Formula & Space group & System & Functional & Remark & FWHM at 0 K of the luminescence from hole capture by a centre of charge -1 [eV] \\
\hline
monoclinic hafnium oxide & P2$_{1}$/c & zirconium incorporated on the hafnium sublattice paired with an interstitial hydrogen atom, net spin moment: 1 μB for charge 0, 0 μB for charge -1, metastable defect configuration for charge 0 & HSE & one charge is never the lowest (negative U); the host also self-traps holes; such values missed their lab check & 0.57 \\